First-principles data

hybrid DFT (HSE06) run on Ni5Al3 [Cmmm, #65], biaxially strained by +3% in the (010) plane finished: N(E) within ~0.2 eV of E_F = 0.309 states/eV per atom, strain energy E_s = 13.78 meV per atom, average in-plane normal stress (+ tensile, − compressive) = 5.803 GPa
DFT (LDA) run on NbZr3C4 [Pmmm] finished: N(E) within ~0.2 eV of E_F = 0.244 states/eV per atom